r2SCAN run on Mg8PtAu2 (C2/m) finished: intraband plasma frequency = 6.09 eV, square root of the mean-square Fermi velocity = 9.11 ×10⁵ m/s, product of electrical resistivity ρ and carrier mean free path λ = 12.7 ×10⁻¹⁶ Ω m², lowest plasma frequency ωp = 5.34 eV, largest principal value of ωp = 6.48 eV, best-axis ρλ = 11.6 ×10⁻¹⁶ Ω m²
r2SCAN shifted to the HSE06 gap + SOC run on Bi3AlS6 (Cmc21) finished: refractive index for 589 nm light polarised parallel to the a-axis = 4.56, index of refraction along b at a wavelength of 589 nm = 4.43, index of refraction for c-polarized light (589 nm) = 4.53